First-principles data

When Al6Pt3Co (#156) is calculated with GGA-PBEsol, the electronic density of states near the Fermi level (within about 0.4 eV) is 0.320 states/eV per atom.